In$_{5}$AlSb$_{6}$ in No. 146 by MACE-MPA-0 (machine-learned potential) → atomic volume 35 Å³/atom
ZnSi in R-3m by LDA → N(E) within ~0.2 eV of E$_{F}$ 0.368 states/eV per atom
Ga$_{3}$AlP$_{4}$ in No. 160 by HSEsol → calculated band gap 2.1 eV
Sc$_{2}$InGaN$_{4}$ in No. 160, uniaxial strain ∥ [0001]: +2.4%, transverse dimensions constant by PBEsol → energy relative to the unstrained structure 7.565 meV/atom, longitudinal stress in uniaxial tension (+) or compression (−) 9.502 GPa
SiGe$_{3}$ in No. 160, (0001) plane strained biaxially by +1.5% by r2SCAN → relative change in the (0001) interplanar spacing -0.489 %
Pb$_{4}$SSe$_{2}$Te in No. 123, (001) plane strained biaxially by +0.5% by GFN1-xTB (tight binding) → minimum optical phonon frequency ω$_{min}$ at the Γ point (imaginary modes negative) -152.8 cm^-1
GdAg$_{2}$Si$_{2}$ in No. 139 by PBEsol → N(E) within ~0.4 eV of E$_{F}$ 0.538 states/eV per atom, ω$_{max}$(Γ) of the simulation cell 478.9 cm^-1, highest spin magnetic moment among all atomic sites 6.976 μ_B
ZrWS4 in Cm by rVV10 → atomic volume 20 Å³/atom
In$_{2}$GaAlP$_{4}$ in No. 8 by r2SCAN → ω$_{max}$(Γ) of the simulation cell 423.8 cm^-1
Zr2TiS5Se in Cm by PBEsol → calculated minimum direct energy gap 0.472 eV
MgVI$_{4}$ in No. 166, +3.6% [11$\bar{2}$0] uniaxial strain by LDA (VWN) → net magnetization 0.5 Bohr magnetons per atom
RbKBr2F2 in Cmcm by optB88-vdW → atomic volume 25 Å³/atom